First-principles data

YGa₂BN₄ (P3m1, No. 156) by r2SCAN -> harmonic mean of the directional hole effective masses 0.758 m0
SrCu2Ga (R-3m), +1% uniaxial strain along [0001], other dimensions held by r2SCAN -> density of states within about 0.2 eV of the Fermi energy 0.445 states/eV per atom, Fermi velocity averaged over the Fermi surface 6.627 10⁵ m/s, E(ε) − E(0) 0.555 meV/atom, axial stress under uniaxial loading (tensile positive) 0.996 GPa